First-principles data

At the r²SCAN level, Zr₈C₃N₄ (I4/mmm, No. 139) shows a net moment of 0.00 μB per atom.